First-principles data

SiCl2OH adsorbed on Si-terminated Mo5Si3(110)
functional: rev-vdW-DF2
shortest O–Mo bond length between adsorbate and surface: 2.26 Å
shortest Si–Mo bond length between adsorbate and surface: 2.48 Å
intramolecular O–H bond length of the adsorbed species: 0.98 Å
intramolecular O–Si bond length of the adsorbed species: 1.71 Å
intramolecular Si–Cl bond length of the adsorbed species: 2.10 Å

(CH3)3CN-precovered Mo(110) (2.9 (CH3)3CN per nm²) with adsorbed CH3OH, slab cell with a surface area of 1.75 nm²
functional: rev-vdW-DF2
shortest O–Mo bond length between adsorbate and surface: 2.37 Å
intramolecular C–H bond length of the adsorbed species: 1.10 Å
intramolecular C–O bond length of the adsorbed species: 1.44 Å
intramolecular O–H bond length of the adsorbed species: 0.99 Å